Computed values

compound & space group & theory & quadrupole coupling size (Zr) [MHz] & highest NQR line (Zr) [MHz] \\
\hline
K$_{3}$Tm$_{3}$ZrS$_{8}$ & No. 166 & r2SCAN+rVV10 & 5.03 & 1.51 \\